Simulation summary

formula & symmetry & case & method & remark & result \\
\hline
elemental rhodium & Fm-3m & free-standing 3.08 nm thick (111) film, d = 14 ML, current parallel to [10-1], T = 300 K & r2SCAN & not checked against measurements; magnetic here, unlike the bulk, perhaps spuriously; functionals differ widely on its moments & ballistic conductance per width G/W at -0.2 eV relative to the Fermi level 75.9 G₀/nm; ballistic conductance per width G/W at -0.1 eV relative to the Fermi level 74.1 G₀/nm; ballistic conductance per width G/W at +0.1 eV relative to the Fermi level 73.4 G₀/nm; ballistic conductance per width G/W at +0.2 eV relative to the Fermi level 73.2 G₀/nm \\
amorphous SiO$_{2}$ surface bearing 4.1 OH groups per nm² & - & reaction Ru(acac)2(CO)2 → Ru(acac)2(CO)* + CO (Ru(acac)2(CO)2 = bis(acetylacetonato)dicarbonylruthenium) at a full inhibitor layer of (dimethylamino)trimethylsilane (bound by SiMe3(NMe2) + H* → SiC3H9* + C2H7N; 2.8 per nm²), less one molecule per cell,, 1.45 nm² slab cell, gas phase at 10 Pa & transition-state theory on optB88-vdW//r2SCAN+rVV10 & not checked against measurements; an unconfirmed saddle; crowded by its periodic images; one patch of a glass that a learned potential made; the slab has a lower form; with estimated vibrations & log10 of the site-normalized net reaction rate in s⁻¹ at 150 °C, with competing channels neglected -15.9; log10 of the site-normalized net reaction rate in s⁻¹ at 250 °C, with competing channels neglected -13.6; log10 of the site-normalized net reaction rate in s⁻¹ at 350 °C, with competing channels neglected -12.0 \\
PdGa & P213 & r2SCAN structure & PBEsol & - & resistivity–mean free path product, constant-λ approximation 16.5 ×10⁻¹⁶ Ω m² \\
H-terminated Si(110) (one H per top Si atom) with 3.2 H per nm² additionally adsorbed & - & 1.25 nm² surface cell & r2SCAN+rVV10 & a rebuilt layer, which a real surface needn't reach; from a provisional projection & mean ICOHP in the starting surface of the silicon–silicon back bonds that remain intact, surface Si subsequently bonded to 1 added H -5.54 eV; ⟨ICOHP⟩ of intact Si–Si backbonds, after modification, surface Si with 1 added H -5.59 eV \\
free-standing (001) slab of polar orthorhombic (Pca21) Hf$_{0.5}$Zr$_{0.5}$O$_{2}$ with 6 cation layers & - & polar axis along c, alternating Hf and Zr planes, 1 NH$_{2}$⁻ adsorbed on the positive surface and 1 H⁺ on the negative surface per 26 Å² cell & one-shot HSE06 on r2SCAN+rVV10 orbitals and geometries & this method missed its lab check; sensitive to the arrangement of H; the k-mesh can miss a band edge & IE from the bulk valence band edge (P⁺ face) 6.28 eV; ionization energy from the bulk VBM at the negative polar surface 7.51 eV \\
(01-12) facet of InF$_{3}$ & - & ligand transfer F* + Sn(acac)2 → acac* + SnF(acac), which hands acac to a top In atom (originally bonded to 6 F), 1.17 nm² surface cell & rev-vdW-DF2//r2SCAN+rVV10 & not checked against measurements & ΔE$_{r}$ from isolated reactants to desorbed products -0.58 eV \\
InGaZnO$_{4}$ (amorphous) & - & O atom (bonded to 3 In and 1 Ga; 2.81 Å from the defect) at an O vacancy holding one H (charge -1; as H on metal; the missing O was bonded to 2 Ga and 1 Zn; nearest metals Ga at 1.9 Å, Zn at 2.5 Å, Ga at 2.9 Å, Ga at 3.1 Å and In at 3.6 Å) & r2SCAN & such values missed their lab check; a learned potential made the glass; metals trap two of the electrons, and in HSE06 such forms are almost never as stable as charge +1; includes a lasting rearrangement of the glass & electric quadrupole coupling constant C_Q of the O-17 nucleus -2.68 MHz; quadrupole asymmetry parameter η 0.59 \\
the reaction Ni(CH3CH(CH3)NC(CH2)NCH(CH3)CH3)* → Ni* + CH3CH(CH3)NC(CH2)NCH(CH3)CH3* on Si-terminated NiSi2(111) & - & - & rev-vdW-DF2 & this method missed its lab check; no saddle was found on the path & forward barrier on the proposed reaction coordinate, measured from the adsorbed reactant 0.28 eV \\
first transition state in the aqueous cleavage of the Si-O bond of Si(OSiH3)2(OH)-OSiH3 (a cluster model of SiO2) by HF with HCl & - & 3 further explicit waters, etchant at 1 mol/L, its parts already together, associative path; at this point: Si-F forms and 3 H transfers & ωB97M-V/SMD//B3LYP-D4 & - & WBI(Si–O_leaving) 0.73; IAO partial charge of the central Si 1.91 e; partial charge on the leaving oxygen from intrinsic atomic orbital analysis -1.01 e; Wiberg index for the partially formed Si-F bond 0.21 \\
bare GaAs(110) surface & - & C atom (bonded to 3 H and C) of intact adsorbed EtSH, adsorption density 0.74 nm⁻² & r2SCAN on r2SCAN+rVV10 geometries & - & Bader charge on C in the ground state 0.02 e; Q$_{Bader}$ of C (final state, incl. core-hole charge) -1.11 e; number of electrons gained by the adsorbate on core-hole formation from Bader analysis, which overestimates the charge transfer 0.17 \\
amorphous 2:2:1 indium-gallium-zinc oxide & - & In atom (bonded to 5 O at 2.02 to 2.27 Å) (the higher in coupling of 2 such), undefected host, quenched structure no. 4 & r2SCAN with semicore states & such values missed their lab check, which had only other elements; a learned potential made the glass & ¹¹⁵In quadrupole coupling C_Q (eQV_zz/h) 313 MHz \\
zirconium disilicide & Cmcm & stoichiometric composition & RPBE + transition-state theory with r2SCAN vibrations & the same calculation in r2SCAN missed its lab check on diffusion in compounds; a lower path may exist & local Arrhenius slope −k$_{B}$ ∂ln D/∂(1/T) at 300 °C for net-transport, non-tracer D of Si along c 1.35 eV; log₁₀(D$_{c}$ / cm² s⁻¹) for net Si transport at 100 °C (non-tracer) -20.6; log₁₀(D$_{c}$ / cm² s⁻¹) for net Si transport at 300 °C (non-tracer) -14.2; log₁₀(D$_{c}$ / cm² s⁻¹) for net Si transport at 400 °C (non-tracer) -12.5 \\
short-circuited metal-insulator-metal stack (metal: Al(111), insulator: wurtzite Al$_{0.67}$Sc$_{0.33}$N(0001)) & - & 8 cation planes thick, ordered alloy with zigzag chains of the rarer cation, fcc Al strained to fit the film, abrupt single-domain model, with 1/3 N removed for each outermost cation at its top interface, polarized toward the top interface & r2SCAN+rVV10 & not checked against measurements & mean bulk cation–anion polar displacement along the out-of-plane direction 0.50 Å \\
disordered RuO$_{2}$ layer on Ru(0001), with 3.8 OH per nm² (a model of ruthenium's native oxide) & - & reaction O-[C3H9Si]* + Hf(NMe2)4 → O-Hf(NMe2)3* + [C3H9Si]NMe2 (Hf(NMe2)4 = tetrakis(dimethylamido)hafnium) at a full inhibitor layer of (dimethylamino)trimethylsilane (bound by SiMe3(NMe2) + H* → SiC3H9* + C2H7N; 2.5 per nm²), less one molecule per cell,, 1.57 nm² supercell & rev-vdW-DF2//r2SCAN+rVV10 & not checked against measurements; from a constrained structure, not a true saddle; its electronic state is in doubt; one patch of a glass that a learned potential made; other bonds change too; the top may be a constrained point on the way into the layer & transition-state energy relative to the separated reactants 1.59 eV \\
amorphous 2:3:1 indium-gallium-zinc oxide & - & O atom (bonded to 1 In, 1 Ga and 1 Zn; 2.74 Å from the defect) at an O vacancy (charge +2; the missing O was bonded to 1 In, 2 Ga and 1 Zn; nearest metals Ga at 1.9 Å, Ga at 2.2 Å, Zn at 2.3 Å, In at 2.7 Å and Ga at 3.0 Å) & r2SCAN & such values missed their lab check; a learned potential made the glass & electric quadrupole coupling constant C_Q of the O-17 nucleus 5.95 MHz; quadrupole asymmetry parameter η 0.42 \\
interstitial O near the interface of HfO2/SiO2 on Si(001) & - & 1.1 Å into the amorphous SiO2 from interface 1, the upper (001) face of Si against SiO2, bonded to 2 Si at charge 0, bonded to 2 Si at charge -2 & HISS & one site in one model; shallow levels aren't counted; the defect moves or rebonds away from this site; its depth differs with its charge & equilibrium charge state at E$_{F}$ = E$_{VBM}$ of Si 0.00 e; most stable charge state for a Fermi level at the Si conduction-band edge -2 e \\